Computed values

magnesium cadmium zinc oxide (MgCdZn2O4) (Amm2), [001], [010] shear strain component = +1.5% by PBEsol => energy relative to the unstrained structure 0.153 meV per atom, shear component of the stress tensor 0.249 GPa